Simulation summary

At the PBE level, tetragonal Ti2Ru2CN (I-4m2) shows a D(E) averaged from about 0.2 eV below to about 0.2 eV above EF of 0.713 states/eV per atom.
At the PBEsol level, hexagonal NbMoCo6 (P-6m2) shows a D(E) averaged from about 0.2 eV below to about 0.2 eV above EF of 0.993 states/eV per atom and a maximum local spin moment of 0.242 Bohr magnetons.
At the PBE level, BaNiOSe (Cmcm) (+1% uniaxial strain along [100], other dimensions held) shows a D(E) averaged from about 0.2 eV below to about 0.2 eV above EF of 0.687 states/eV per atom, an energy difference ΔE with respect to the unstrained lattice of 0.513 meV atom⁻¹ and a longitudinal stress in uniaxial tension (+) or compression (−) of 1.042 GPa.
At the PBE+D3(BJ) level, rhombohedral AgZn (R-3m) shows a D(E) averaged from about 0.2 eV below to about 0.2 eV above EF of 0.286 states/eV per atom and an energy relative to the CsCl-type phase of 23.66 meV atom⁻¹.
According to WC, hexagonal NbCrN2 (P-6m2) has a D(E) averaged from about 0.2 eV below to about 0.2 eV above EF of 0.682 states/eV per atom, an avg. Fermi velocity vF of 2.258 10⁵ m/s, a spin polarization near EF of 44.86 % and a maximum local spin moment of 0.599 Bohr magnetons.
At the LDA level, orthorhombic Ta5Nb (Pmmm) shows a D(E) averaged from about 0.2 eV below to about 0.2 eV above EF of 1.039 states/eV per atom.
At the LDA (VWN) level, trigonal Ge2Ga2Te5 (P-3m1) (ε_biax = +2% in the (0001) plane) (remark: doubtful) shows a D(E) averaged from about 0.2 eV below to about 0.2 eV above EF of 0.392 states/eV per atom.
According to RPBE, monoclinic CoNiGeSi (Pm) (-2.4% [100] uniaxial strain, lateral dimensions fixed) has a D(E) averaged from about 0.2 eV below to about 0.2 eV above EF of 0.380 states/eV per atom, an energy difference ΔE with respect to the unstrained lattice of 5.528 meV atom⁻¹ and a longitudinal stress in uniaxial tension (+) or compression (−) of -6.133 GPa.
According to PBEsol, Si2CGe (P3m1) (-1.2% uniaxial strain along [0001]) has a D(E) averaged from about 0.2 eV below to about 0.2 eV above EF of 0.254 states/eV per atom, an avg. Fermi velocity vF of 5.359 10⁵ m/s, an energy difference ΔE with respect to the unstrained lattice of 1.218 meV atom⁻¹ and a longitudinal stress in uniaxial tension (+) or compression (−) of -2.439 GPa.
According to LDA, C15 HfZn2 (Fd-3m) (remark: doubtful: the average over energy may be far from the value at the Fermi level itself, and can even change the other way) has a D(E) averaged from about 0.2 eV below to about 0.2 eV above EF of 1.148 states/eV per atom.
At the LDA+SOC level, cubic perovskite SrNbO3 (remark: doubtful) shows a D(E) averaged from about 0.2 eV below to about 0.2 eV above EF of 0.248 states/eV per atom.
At the PBE level, orthorhombic MnNi2Cu (Cmmm) (remark: not the ground state) shows a D(E) averaged from about 0.2 eV below to about 0.2 eV above EF of 0.910 states/eV per atom, an avg. Fermi velocity vF of 2.997 10⁵ m/s and a maximum local spin moment of 2.945 Bohr magnetons.
At the r2SCAN level, cubic NbRh3 (Pm-3m) (constrained to the HfRh3 lattice) shows a D(E) averaged from about 0.2 eV below to about 0.2 eV above EF of 0.547 states/eV per atom and an avg. Fermi velocity vF of 5.337 10⁵ m/s.
At the r2SCAN level, orthorhombic Ga4As3Bi (Pmm2) (ε_biax = +1.5% in the (001) plane) shows a D(E) averaged from about 0.2 eV below to about 0.2 eV above EF of 0.006 states/eV per atom, an energy difference ΔE with respect to the unstrained lattice of 3.485 meV atom⁻¹ and an average in-plane normal stress (+ tensile, − compressive) of 1.501 GPa.
At the LDA level, cubic TlSe (Fm-3m) shows a D(E) averaged from about 0.2 eV below to about 0.2 eV above EF of 0.488 states/eV per atom and an avg. Fermi velocity vF of 8.935 10⁵ m/s.
At the PBE level, tetragonal HfAuGe (I4/mmm) shows a D(E) averaged from about 0.2 eV below to about 0.2 eV above EF of 0.267 states/eV per atom.
At the r2SCAN+rVV10 level, rhombohedral Ge2GaSbTe5 (R3m) (remark: doubtful) shows a D(E) averaged from about 0.2 eV below to about 0.2 eV above EF of 0.330 states/eV per atom.
At the PBE level, GeSi2C2Sn (P3m1) shows a D(E) averaged from about 0.2 eV below to about 0.2 eV above EF of 0.125 states/eV per atom.
According to GFN1-xTB (tight binding), hexagonal Ti3SeS2 (P-6m2) (-0.5% strain applied along the [0001] axis) has a D(E) averaged from about 0.2 eV below to about 0.2 eV above EF of 2.583 states/eV per atom, an energy difference ΔE with respect to the unstrained lattice of 0.582 meV atom⁻¹ and a longitudinal stress in uniaxial tension (+) or compression (−) of -0.620 GPa.
According to r2SCAN, Cu2Mn2AsSb (P4mm) (+2.4% uniaxial strain along [001]) (remark: not the ground state) has a D(E) averaged from about 0.2 eV below to about 0.2 eV above EF of 0.431 states/eV per atom, a spin polarization near EF of -27.48 % and a maximum local spin moment of 3.947 Bohr magnetons.
According to PBE+rVV10L, B27 TiSi has a D(E) averaged from about 0.2 eV below to about 0.2 eV above EF of 0.309 states/eV per atom.
According to LAK, NiCuAl5 (Cm) has a D(E) averaged from about 0.2 eV below to about 0.2 eV above EF of 0.315 states/eV per atom.
At the PBEsol level, orthorhombic WTaIrPt (Pmm2) (pressure: 12 GPa) shows a D(E) averaged from about 0.2 eV below to about 0.2 eV above EF of 0.624 states/eV per atom and an avg. Fermi velocity vF of 4.511 10⁵ m/s.
At the PBEsol level, SiSn (I-4m2) (at 1.5 GPa) shows a D(E) averaged from about 0.2 eV below to about 0.2 eV above EF of 0.391 states/eV per atom and an avg. Fermi velocity vF of 12.69 10⁵ m/s.